Simulation summary

Q: What does r²SCAN+rVV10 give for the Ru monomer on Ta(110) with a quarter of the first-layer atoms replaced by Mg (remark: the adatom is metastable, as it's lower once it enters or rearranges the surface; the added element's arrangement is assumed)?
A: The d_min(adatom–Ta) at the lowest-energy adsorption site is 2.45 Å, the Δz from the clean surface's topmost atom, at the most stable binding site is 1.09 Å, the net Bader charge at the lowest-energy adsorption site is -1.25 e and the adatom spin moment magnitude (Hirshfeld) at the preferred adsorption site is 0.00 μ_B.